First-principles data

Crystal & Symmetry & Case & Method & Remark & Result & measured \\
\hline
rock-salt tin arsenide & - & - & PBEsol & doubtful & density of states within about 0.2 eV of the Fermi level 0.333 states/eV per atom & - \\
CoNa2O4Sn & C2/m & - & r2SCAN & - & largest spin moment on one atom 2.579 μB & - \\
WMo3S6Se2 & Pmm2 & neutral S-on-Mo antisite (next to 2 S and 4 Se), 24-atom cell, from the pure elements & r2SCAN+D3(BJ) & - & formation energy 5.9 eV & - \\
hübnerite (manganese(II) tungstate) & - & (001) facet, 5.0 Å thick layer & PBEsol & - & electron affinity 4.2 eV & - \\
fluorite-type cobalt disilicide & Fm-3m & Zn atom occupying a Co lattice site, site fraction 1/8 & PBEsol & - & density of states within about 0.4 eV of the Fermi level 0.240 states/eV per atom & - \\
CoNiGeSi & P21 & (001) surface, 4.6 Å film & SevenNet-l3i5 (machine-learned potential) & - & surface energy 0.9 J/m² & - \\
CoAl (cobalt aluminide) & R-3m & Ru atom occupying a Co lattice site, site fraction 1/16 & PBE & doubtful & net spin moment of the cell 8.551 μB & - \\
Cd2SeTe & P3m1 & (11-20) facet, 9.1 Å thick layer & PBEsol & - & calculated band gap 1.4 eV & - \\
AlBN2 & Cm & (010) facet, 5.3 Å thick layer & PBE & doubtful: it includes the strain energy of another functional's geometry & surface energy 1.7 J/m² & - \\
Bi2Te3 (bismuth(III) telluride) & R-3m & 2D sheet, 2-layer stack & LDA & - & ionization energy 5.2 eV & Bi2Te3 (R-3m): ionisation energy 5.3 eV (photoemission threshold) \\
α-SnO & P4/nmm & - & PBE+D3(BJ) & - & lattice constant a 3.838 Å; lattice constant c 4.746 Å; density 6.400 g/cm³; mean distance to the nearest neighbour 2.243 Å; mean spacing of the layers 4.746 Å & a = 3.81 Å (tP4), density 6.25 g/cm³ (tetragonal, PbO (red) type) \\
Sr6N2BiSb & Fm-3m & - & PBE & - & transverse speed of sound in a polycrystal 2.703 km/s; elastic Debye temperature 289.3 K & - \\
O6TeW & R-3 & (10-10) facet, 5.9 Å thick layer & PBEsol & - & surface energy 0.8 J/m² & - \\
CsO6Os2 & I4_1/amd & neutral Os-site vacancy, 36-atom supercell, referenced to the pure elements & PET-MAD-S 1.6 (machine-learned potential) & - & formation energy 4.2 eV & - \\
Al2O8SnZn3 & Cm & Ga atom occupying an Al lattice site (site 2 of 2), site fraction 1/4 & r2SCAN & - & calculated widest gap near the Fermi level 2.210 eV; calculated gap between filled and empty levels 2.210 eV & - \\
Rb2O (rubidium monoxide) & R-3m & (10-11) facet, 10.9 Å thick layer & HSE06@PBE & - & electron affinity 1.3 eV & - \\